## Cu3Ga3Te4Se2 (C2), Tm on Cu's site, site 4c at 0.04 0 0.29
HSE06 results
remark: 4f levels left out
(2+/0) transition level above the valence band: 0.75 eV
(2+/0) transition level below the conduction band: 0.56 eV

## ZrNiAl (P6̄2m), (112̄1) surface plane, terminated by 2 Ni over 2 Zr
r2SCAN results
work function: 4.02 eV